Simulation summary

According to HSE06+D3(BJ), MoVW2S2Te5Se (P1, triclinic) (remark: doubtful: it includes the strain energy of another functional's geometry) has an energy of mixing from W2Mo2S2Te5Se and W2V2S2Te5Se in the Cm structure of 7.348 meV/atom.